Computed values

We ran SevenNet-0 (machine-learned potential) on TiZrCrN<sub>3</sub> (I4mm, tetragonal) and found that its E<sub>f</sub> is -1.25 eV atom⁻¹.